First-principles data

We ran non-SCC DFTB+LJ (tight binding) on orthorhombic C<sub>8</sub>H<sub>10</sub> (Pbca) (ε<sub>biax</sub> = -4.5% in the (100) plane, all other strains zero) and found that its calculated E<sub>g</sub>^dir is 8.063 eV.
We ran r2SCAN meta-GGA on monoclinic MgZnBiSbN<sub>4</sub> (Pc) (ε<sub>biax</sub> = +2% in the (001) plane, all other strains zero) and found that its nearest-neighbor distance averaged over all atoms is 2.078 Å, its shortest Sb–neighbor distance in the first coordination shell is 2.005 Å and its distance from antimony to the furthest atom in its first coordination sphere is 2.042 Å.
We ran HSE06 hybrid DFT on LaCdPS (R-3m) (+1.8% shear strain between [0001] and [1-100]) and found that its calculated energy gap is 1.17 eV.
We ran HSE06 hybrid DFT on monoclinic SnPb<sub>7</sub>Se<sub>4</sub>Te<sub>4</sub> (Pm) (-0.8% equibiaxial strain in (010)) and found that its calculated E<sub>g</sub>^dir is 0.673 eV.